Simulation summary

cerium-doped R3m InGaZnO4 with a dopant concentration of 1.4×10²¹ cm⁻³ (11.1% of the zinc sites), crystalline, separate Ga and Zn layers, periodic dopants (q = 0), undoped r2SCAN cell, w/o SOC; DFT (r2SCAN) (remark: not checked against measurements); Ce character at the bottom of the conduction band: 1.1 %; exchange splitting of the conduction band minimum (minority minus majority spin): 0.007 eV